compound & system & theory & nearest-neighbour S–F distance, charge state +3 [Å] & displacement of S from the lattice site in charge state +3 [Å] \\
\hline
rhombohedral AlF$_3$ & S dopant on a F site & DD-RSH-CAM & 1.57 & 1.46 \\